Computed values

Calculations on the aqueous conversion of [SiO(H2SiO4)(H3SiO4)(OH)]²⁻ (tetrahedral, singlet, ligand bound by 2 O, protonated at O ×5) to [Si(H2SiO4)(H3SiO4)(OH)3]²⁻ (trigonal bipyramidal, singlet, ligand bound by 2 O, protonated at O ×5) (balanced by liquid water; ligand, in any protonation state: silicate) with r2SCAN-D4/SMD//B3LYP-D4 with no outer waters (remark: not checked against measurements) yield a standard Gibbs energy change at 25 °C of 29.5 kJ/mol.

Calculations on the aqueous conversion of [CoCl3(OH)(H2O)2]⁻ (octahedral, singlet) to [CoCl3(OH)(H2O)]⁻ (trigonal bipyramidal, quintet) (balanced by liquid water) with ωB97M-V/SMD//B3LYP-D4 with 12 explicit outer waters and a learned potential's vibrations (remark: not checked against measurements; unsure by about 10 kJ/mol) yield a standard Gibbs energy change at 25 °C of 14.0 kJ/mol.